DFT results

Compound & Case & Method & Remark & Shortest distance from the molecule's La to the surface's O [Å] & Height of the precursor's La above the undisturbed layer's top heavy atom [Å] & Net Bader charge of the adsorbed molecule [e] \\
\hline
a-HfO2 with an OH site density of 6.7 sites/nm² & tris(cyclopentadienyl)lanthanum adsorbed on a full inhibitor layer of butanethiol (bound by BuSH + OH* → C4H9S* + H2O; 3.3 per nm²), less one molecule per cell,, 1.19 nm² cell & r2SCAN+rVV10 & one patch of a glass that a learned potential made & 2.63 & 0.6 & 0.00 \\